Calculated properties

Task: estimate the r²SCAN+rVV10 result for an MFM capacitor at V = 0 (film: Pca21 Hf<sub>0.5</sub>Zr<sub>0.5</sub>O<sub>2</sub> (001), both electrodes: Mo (110)) (8 cation planes thick, ordered alloy, bcc Mo strained to fit the film, abrupt single-domain model, polarization counted from cubic fluorite, with 1/2 O added for each outermost cation at its top interface, polarized away from the top interface, at the interface that the polarization points away from) (remark: not checked against measurements).
Answer: areal number density of film O to electrode Mo contacts 29.0 per nm², shortest O(film)–Mo(electrode) distance 2.05 Å, average O–Mo contact length (O in the film, Mo in the electrode) 2.19 Å, areal number density of film Zr to electrode Mo contacts 12.6 per nm², shortest Zr(film)–Mo(electrode) distance 3.00 Å and average Zr–Mo contact length (Zr in the film, Mo in the electrode) 3.57 Å